First-principles data

crystal; symmetry; case; functional; remark; result
Ge1 Y1 Zr1; -; thin (100)-oriented layer, ~8 Å thick, indexed on the ordered crystal's axes, outermost Y replaced by Tb; GGA-PBEsol; -; "average distance from each atom to its closest neighbor 2.845 Å; separation of the outermost nuclei along the surface normal 6.247 Å; substituent–host nearest-neighbor distance in the film 2.907 Å"
Ga1 In4 P5; I-4m2, tetragonal; -; SevenNet-0 (machine-learned potential); without LO-TO splitting; maximum zone-center phonon frequency (no LO-TO splitting) 317 cm⁻¹
Ca4 Cl4 O3 S1; C2, monoclinic; -; r²SCAN+D3(BJ); -; mean atomic volume 20.9 A^3/atom
CuSnBi; F-43m; neutral Bi-on-Cu antisite, 24-atom cell, from the pure elements; HSE; doubtful: it includes the strain energy of another functional's geometry; energy of formation 1.72 eV
Al1 In1 Te2; R3m, rhombohedral; (11-20) facet, film thickness 8.1 Å; r²SCAN; -; electron affinity χ 4.61 eV
Cu2 Ge2 Mg2 Y1; R-3m, rhombohedral; In on the Ge site, site fraction 1/8; HSE; doubtful: it includes the strain energy of another functional's geometry; substitutional energy 0.88 eV
Ga3 S1 Se1 Te1; -; 2D form; GGA-PBEsol; doubtful; electron affinity χ 3.76 eV
MgCd3Ta2Pd18; I4mm; -; r²SCAN+D3(BJ)-ATM; doubtful: it includes the strain energy of another functional's geometry; ΔE_mix vs. P4/mmm Mg2TaPd9 and P4/mmm Cd2TaPd9 0.787 meV per atom
Cu1 Gd3 O6; P-1, triclinic; -; GGA-PBEsol; without LO-TO splitting; maximum zone-center phonon frequency (no LO-TO splitting) 625 cm⁻¹
O2 Pb1; Pnma, orthorhombic; Cd on the Pb site, 12.5% Cd-doped; r²SCAN+rVV10; -; electronic density of states near the Fermi level (within about 0.4 eV) 0.752 states/eV per atom
Cs4 Pd2 Se1 Te3; Pm, monoclinic; -; MACE-MPA-0 (machine-learned potential); doubtful: the cell and its end members may not have kept one structure; ΔE_mix vs. Pbam Cs2PdTe2 and Pbam Cs2PdSe2 8.927 meV per atom
Ag3 In1 Zn3; P6_3/m, hexagonal; neutral In-on-Zn antisite, vs. pure elements, 28 atoms/cell; SG4; doubtful: it includes the strain energy of another functional's geometry; energy of formation 0.17 eV